DFT results

Th diffusion along the Σ5 (001) twist grain boundary in fcc Ir
functional: DFT-r2SCAN
remark: this method missed its lab check
segregation energy from its most stable site in bulk Ir (negative if bound): -3.64 eV

AlN (wurtzite), Mg content 6.25% and Mo content 2.08% of cation sites, zero stress, single Al44Mg3MoN48 SQS, lowest-energy unconstrained switching path found, 48 f.u. reversed
functional: HSE06 on r2SCAN+rVV10 geometries
remark: not checked against measurements
switching barrier: 73.1 meV per formula unit

an O vacancy with added H near the interface of amorphous Al2O3 on β-Ga2O3(-201), 6.0 Å into the β-Ga2O3 from interface 1
functional: DFT-r2SCAN
remark: one site in one model; the passivant doesn't stay bonded at the defect; its depth differs with its charge; the same calculation in HSE06 missed its lab check
transition level above valence band of β-Ga2O3 (+3/+1): 1.57 eV

hydrolytic cleavage of the silicon–oxygen bond of the SiO2 model compound SiF3-OSi(OH)3 by H3O⁺ in aqueous acid, 6 added explicit waters, c(etchant) = 1 mol/L, along the associative path
functional: PBE0-D3(BJ)/SMD//B3LYP-D4
remark: this method missed its lab check; probably too high, as the hydronium must stay beside the bond
Gibbs energy of the reactant complex relative to the separated reactants (25 °C): 20.0 kJ/mol
Gibbs energy of the first intermediate relative to the separated reactants (adduct, 25 °C): 15.7 kJ/mol
Gibbs energy of the second transition state relative to the separated reactants (H transfer, 25 °C): 41.6 kJ/mol
Gibbs energy of the second intermediate relative to the separated reactants (adduct, 25 °C): 41.3 kJ/mol
Gibbs energy of the third transition state relative to the separated reactants (Si-O breaks, 25 °C): 43.3 kJ/mol
Gibbs energy of the product complex relative to the separated reactants (25 °C): 33.3 kJ/mol

Nb (No. 229), Pt substituting for Nb at the (112) coherent twin boundary, after a lateral shift from the ideal structure
functional: DFT-r2SCAN
Bader charge of Pt (on the site nearest the fault plane): -1.85 e
distance from Pt to its nearest atom (on the site nearest the fault plane): 2.807 Å
Bader charge of Pt (far from the fault): -1.88 e
distance from Pt to its nearest atom (far from the fault): 2.851 Å
relaxation volume (far from the fault): -4.7 Å³

clean RuAl(110), ordered monolayer of the phosphonic acid C10H6F17O3P (R-PO(OH)2 → RPO3H* + ½ H2, R = 1H,1H,2H,2H-perfluorodecyl), 2.66 molecules/nm², 1 per cell
functional: rev-vdW-DF2
remark: not checked against measurements; r2SCAN+rVV10's magnetism here may be an artefact
reaction energy per molecule (from the uncoated surface and the gas, negative if favourable): -2.38 eV
reaction energy per area (from the uncoated surface and the gas, negative if favourable): -6.3 eV/nm²
work function of the uncoated surface: 4.94 eV

interstitial H near the Al2O3/In-terminated InP(001) interface, 0.7 Å into the amorphous Al2O3 from interface 2, the lower cation-terminated (001) face of InP against Al2O3, bonded to 1 O at charge +1, bonded to 1 In at charge -1, Fermi level at the VBM of InP, against H2 molecules
functional: DFT-r2SCAN
remark: one site in one model; includes a wider rearrangement of the stack; its depth differs with its charge; not checked against measurements
formation energy (charge +1): -1.26 eV

amorphous In-Ga-Zn oxide (In:Ga:Zn = 1:1:2), O atom (bonded to 2 In and 1 Zn; 3.42 Å from the defect) at interstitial H (charge -1; as H on metal; nearest metals Zn at 1.7 Å, In at 2.0 Å, In at 2.8 Å, Zn at 3.1 Å and Ga at 3.4 Å)
functional: LAK on r2SCAN geometries
remark: such values missed their lab check; a learned potential made the glass; usually not the lowest form at this charge
quadrupole coupling C_Q of ¹⁷O: -2.05 MHz

Si/Ti-terminated TiSi(210) with one Ti atom 0.8 Å below the surface replaced by Pd, a > c > b
functional: BEEF-vdW on rescaled rev-vdW-DF2 geometries
remark: the same calculation in rev-vdW-DF2 missed its lab check on pure metals
substitution energy (Pd taken from solid Pd, Ti returned to solid Ti): 0.83 eV
segregation energy (from the like site 5.1 Å deep, negative if this site is favored): -0.93 eV

IrCl(CO)3* decomposition to Ir(CO)3* + Cl* over Al/Ir-terminated IrAl(110) with 15.6 atoms/nm² of predeposited iridium, in-plane cell area 1.02 nm²
functional: harmonic transition-state theory on optB88-vdW//rev-vdW-DF2
remark: the same calculation in rev-vdW-DF2 missed its lab check on clean surfaces' barriers; it may split as it lands; may be too fast, as any rise to the separated fragments isn't counted
log10 of the forward rate constant in s⁻¹ (200 °C): 11.7
log10 of the forward rate constant in s⁻¹ (300 °C): 11.9
log10 of the forward rate constant in s⁻¹ (400 °C): 12.0

the reaction MoOCl4* → MoOCl3* + Cl* on Mo(321) precovered with 5.4 Si per nm², 1.11 nm² cell
functional: harmonic transition-state theory on RPBE//rev-vdW-DF2
remark: it may split as it lands; may be too fast, as any rise to the separated fragments isn't counted; further bonds break past the saddle
log10 of the forward rate constant in s⁻¹ (200 °C): 11.0
log10 of the forward rate constant in s⁻¹ (300 °C): 11.3
log10 of the forward rate constant in s⁻¹ (400 °C): 11.5

4H-SiC, fluorine–gallium complex (F(i)–Ga(Si)), 4H polytype, charge -1, spin 1/2, on the hexagonal site of Si, about C1 symmetry, nucleus: C with 4 Si at 1.87 to 1.89 Å, 2.82 Å from the atom with the most spin
functional: r2SCAN on HSE06 geometries
remark: this charge is never the stable one; in a test radical the isotropic part was over 25% off the all-electron value
isotropic ¹³C hyperfine coupling a: 27.0 MHz
axial ¹³C hyperfine coupling b (A∥ = a + 2b): 6.28 MHz